First-principles data

tetragonal Ba2RhPt3Ge4 (P-4m2, no. 115) was studied in r2SCAN, where its density of states at the Fermi level with spin-orbit coupling equals 0.58 per eV per atom.
Within r2SCAN, hexagonal NiFeTe3 (P-6c2, no. 188) is found to have a Ni 3d contribution to N(E_F) in states per eV per Ni atom of 0.53, a Fe 3d contribution to N(E_F) in states per eV per Fe atom of 0.97, a Te 5s contribution to N(E_F) in states per eV per Te atom of 0.021 and a Te 5p contribution to N(E_F) in states per eV per Te atom of 0.49.
Within r2SCAN, orthorhombic TaPd6Cu5 (Cmmm, no. 65) is found to have a ΔE_f of -0.24 eV atom⁻¹.
Within r2SCAN, tetragonal Ti4CrMn5 (P4/mmm, no. 123) is found to have an EFG V_zz (Cr) of -1.60 ×10²¹ V/m², a Cr quadrupolar asymmetry parameter η_Q of 0.00, a magnitude of the Cr quadrupole coupling constant of 5.80 MHz and a max. NQR freq. (Cr) of 2.90 MHz.
Within r2SCAN, tetragonal MgRhSn (P4/nmm, no. 129) is found to have a computed E_g^SOC of 0.00 eV.
PuIr2 (Fd-3m) was studied in r2SCAN, where its density of states at the Fermi level with spin-orbit coupling equals 1.29 per eV per atom.
Within r2SCAN+rVV10, monoclinic RbKZn2Cl6 (C2/c, no. 15) is found to have an EFG V_zz (Rb) of 4.29 ×10²¹ V/m², a Rb quadrupolar asymmetry parameter η_Q of 0.71, a magnitude of the Rb quadrupole coupling constant of 13.8 MHz, a max. NQR freq. (Rb) of 7.48 MHz, an EFG V_zz (K) of -0.93 ×10²¹ V/m² and a K quadrupolar asymmetry parameter η_Q of 0.93.
CoNiB (Fmmm) was studied in r2SCAN, where its ΔE_f equals -0.22 eV atom⁻¹.
cubic zirconium monoarsenide (Fm-3m, no. 225) was studied in r2SCAN, where its Zr 4d contribution to N(E_F) in states per eV per Zr atom equals 0.84, its As 4s contribution to N(E_F) in states per eV per As atom equals 0.009 and its As 4p contribution to N(E_F) in states per eV per As atom equals 0.11.
Within r2SCAN, Sc4MgRhCu2 (R-3m) is found to have a lightness (L*) of 75, a redness (a*) of 1, a b* of 6 and a chroma (C*_ab) of 7.
Within r2SCAN, rhombohedral YPd4In2Al (R-3m, no. 166) is found to have an imaginary part of the interband dielectric function at 3 eV of 8.5 and an imaginary part of the interband dielectric function at 5 eV of 5.6.
trigonal La2Pd6Sn (P-3m1, no. 164) was studied in r2SCAN, where its lightness (L*) equals 77, its redness (a*) equals 2, its b* equals 2 and its chroma (C*_ab) equals 3.
orthorhombic La2RhPtGe4 (Amm2, no. 38) was studied in r2SCAN, where its imaginary part of the interband dielectric function at 0.5 eV equals 38, its imaginary part of the interband dielectric function at 0.75 eV equals 33, its imaginary part of the interband dielectric function at 1 eV equals 24, its imaginary part of the interband dielectric function at 1.25 eV equals 20, its imaginary part of the interband dielectric function at 1.5 eV equals 16 and its imaginary part of the interband dielectric function at 2 eV equals 13.
99Ru Mössbauer spectroscopy of tetragonal Zr5NiRu4 (P4/mmm, no. 123) was studied in r2SCAN, where its mean IS (vs. metallic Ru) equals -0.03 mm/s.
Within r2SCAN, monoclinic Li6Sb2S7 (C2/m, no. 12) is found to have a minimum antimony–sulfur bond distance d_min of 2.48 angstrom and a minimum lithium–sulfur bond distance d_min of 2.51 angstrom.
Within HSE06, rhombohedral Rb3Ag3MgBr8 (R-3m, no. 166) is found to have a computed E_g of 3.77 eV.